Simulation summary

Q: What does PET-OMAD-S (machine-learned potential) give for BiCdCl6Rb [P312, #149]?
A: The E_form is -1.30 eV per atom.

Task: estimate the r2SCAN meta-GGA result for Al5AsNP3 [Imm2, #44] (remark: doubtful: it includes the strain energy of another functional's geometry).
Answer: E_form -0.72 eV per atom

Task: estimate the rev-vdW-DF2 result for ordered WS1.5Te0.5 [C2/m, #12].
Answer: E_form -0.71 eV per atom

Task: estimate the r²SCAN+rVV10 result for Y5Ru4Ni [P4/mmm].
Answer: E_form -0.33 eV per atom